When dissolved Nb in Al3Sc (Pm-3m) (rich limits set by the pure elements or spontaneous vacancies, ignoring other compounds) is calculated with PBEsol on r²SCAN geometries (remark: the same calculation in r2SCAN missed its lab check; this route is in doubt), the Al-rich equilibrium activation enthalpy of diffusion via V_Al, with its most stable site as the zero of energy is 4.96 eV and the Q (V_Al mechanism, equilibrium, Sc-rich, from the most stable site) is 2.12 eV.